DFT-HSE06 run on cubic Pd₆Zn₂B (Fm3̄m), (1 1 1) surface, 13.7 Å film finished: calculated band gap = 0.00 eV
DFT-HSE06 run on tetragonal Lu₂BiO₂ (I4/mmm), (1 0 1) surface, 3.6 Å film finished: calculated band gap = 0.00 eV [lab value: bulk Lu2BiO2 (ThCr2Si2 type, I4/mmm): band gap 0 eV (a metal, no gap)]
HSE06+D3 run on monoclinic KSnFBr₂ (P2₁/m) finished: calculated band gap = 3.69 eV
HSE03 run on Pt6Ge3Si (Amm2), (010) surface, 7.0 Å film finished: calculated band gap = 0.00 eV
DFT-HSE06 run on ScTiIr, slab model of the (001) surface, about 8 Å thick (on the ordered crystal's own axes), with La for the outermost Sc finished: calculated band gap = 0.00 eV
HSE06+D3(BJ) run on Zn4SbP3I4 (Cm) finished: calculated band gap = 0.50 eV
DFT-HSE06 run on rhombohedral AuSn₂Sb (R3̄m), (101̄0) surface, 4.8 Å film finished: calculated band gap = 0.00 eV
DFT (LDA) run on monoclinic Ge₂SbS₃ (P2₁/m) finished: calculated band gap = 0.00 eV
BEEF-vdW run on hexagonal MgSn₅ (P6̄2m), (101̄0) surface, 4.9 Å film finished: calculated band gap = 0.00 eV
DFT-HSE06 run on Nb2WSi2 (P4/mbm), (100) surface, 9.8 Å film finished: calculated band gap = 0.00 eV
DFT-PBEsol run on tetragonal Ti₂FeCoSb₂ (I4̄2d), (1 1 0) surface, 4.1 Å film finished: calculated band gap = 0.00 eV
DFT-r2SCAN run on orthorhombic chromium(III) oxychloride (CrOCl) (Pmmn), nanosheet, 2 layers finished: calculated band gap = 1.49 eV [lab value: bulk CrOCl (Pmmn): band gap 2.8 eV (bulk)]
GW (G0W0 from HSE06) run on In4Al4PNAs6 (I-42m) finished: calculated band gap = 1.17 eV
HISS run on orthorhombic Ti₂Ru (Cmcm), (0 0 1) surface, 11.0 Å film finished: calculated band gap = 0.00 eV
DFT-r2SCAN run on CoCu3Al4 (P4/mmm) finished: calculated band gap = 0.00 eV
DFT-r2SCAN run on cubic Ba₂P (Fd3̄m), (0 0 1) surface, 9.8 Å film finished: calculated band gap = 0.00 eV
DFT-HSE06 run on tetragonal PdNi₂Zn₃ (P4/mmm) finished: calculated band gap = 0.00 eV
DFT-r2SCAN run on CoTi₂Se₄, slab model of the (110) surface, about 10 Å thick finished: calculated band gap = 0.00 eV
DFT-PBEsol run on monoclinic CdZn₃S₃Se (Cm), (0 1 0) surface, 7.8 Å film finished: calculated band gap = 2.29 eV
DFT-HSE06 run on monoclinic Sc₂GaAlN₄ (C2/m) finished: calculated band gap = 2.31 eV
DFT-HSE06 run on hexagonal Hf₆Sn₂Ge (P6̄2m), (101̄0) surface, 6.5 Å film finished: calculated band gap = 0.00 eV
DFT-r2SCAN run on hexagonal YH₂Cl (P6/mmm), (112̄0) surface, 15.2 Å film finished: calculated band gap = 1.40 eV
DFT-HSE06 run on Ti₂WB₂, slab model of the (100) surface, about 9 Å thick (on the ordered crystal's own axes), with Zr for the outermost Ti finished: calculated band gap = 0.00 eV
DFT-r2SCAN run on triclinic Cs₄Te₃Se₃ (P1) finished: calculated band gap = 1.00 eV
DD-r2SCANH run on Cs2CeBr6 (P-3m1) finished: calculated band gap = 3.61 eV
DFT-PBEsol run on triclinic thallium antimony sulfide, (1 0 0) surface, 8.6 Å film finished: calculated band gap = 1.04 eV [lab value: bulk TlSbS2 (P-1): band gap 1.42 eV (thermal gap, conductivity vs temperature)]
DFT-r2SCAN run on tetragonal TaNbRu₂ (P4/mmm) finished: calculated band gap = 0.00 eV
HSE12s run on tetragonal AgCu₄ (P4/nmm), (0 0 1) surface, 17.1 Å film finished: calculated band gap = 0.00 eV
r2SCAN+D3(BJ) run on monoclinic ZrSeTe (Cm), nanosheet, 1 layer (remark: doubtful: the gap is so narrow that the bands may be crossed or inverted) finished: calculated band gap = 0.06 eV
DFT-HSE06 run on Cu3InSe4 (I-42m) finished: calculated band gap = 0.00 eV
DFT-HSE06 run on rhombohedral RbTbS₂ (R3̄m) finished: calculated band gap = 3.34 eV
DFT-PBEsol run on rhombohedral Co₃Cu₄ (R3m), (112̄0) surface, 5.0 Å film finished: calculated band gap = 0.00 eV